Simulation summary

| Compound | System | Functional | Remark | log10 of the uptake selectivity for Ru(0001) over Si₃N₄ (ratio of rates) at 150 °C | log10 of the uptake selectivity for Ru(0001) over Si₃N₄ (ratio of rates) at 250 °C | log10 of the uptake selectivity for Ru(0001) over Si₃N₄ (ratio of rates) at 350 °C |
|---|---|---|---|---|---|---|
| pristine Ru(0001) compared with an amorphous Si₃N₄ surface carrying 4.3 NH₂ and 4.3 NH groups per nm² | initial uptake of bis(ethylcyclopentadienyl)ruthenium after the inhibitor acetylacetone (enol) (100 Pa; a full layer wherever it stays), P_prec = 10 Pa | transition-state theory on rev-vdW-DF2//r²SCAN+rVV10 (no better than guessing on published processes) | this method missed its lab check on sticking probabilities; first steps on ideal surfaces, not a film's selectivity; one patch of a glass that a learned potential made; the slab has a lower form; this approach missed its lab check on selectivity; uptake on Ru(0001) is rough; uptake on Si3N4 is rough | 19.0 | 15.3 | 12.8 |